Calculated properties

Task: estimate the LAK result for B5P2AsSb2 in P1, no. 1 (44% unlike-species pairs, P1 ordering) (remark: doubtful: it includes the strain energy of another functional's geometry).
Answer: total-energy difference E − E(ordered C2) 6.918 meV per atom

Task: estimate the LC-ωPBE result for HgZn2Cd2STe4 in P1 (P1 order with 67% unlike pairs) (remark: doubtful: it includes the strain energy of another functional's geometry).
Answer: total-energy difference E − E(ordered C2) -0.868 meV per atom

Task: estimate the r²SCAN result for HgAg2GeSe2Te2 in P1, no. 1 (67% unlike-species pairs, P1 ordering) (remark: doubtful: it includes the strain energy of another functional's geometry).
Answer: total-energy difference E − E(ordered C2) -2.923 meV per atom

Task: estimate the GGA-PBEsol result for Be2Ge2PSbAs2 in P1, no. 1 (67% unlike-species pairs, P1 ordering) (remark: doubtful: it relaxed to a cell whose proportions differ from the given one's by over 8%).
Answer: total-energy difference E − E(ordered C2) -0.006 meV per atom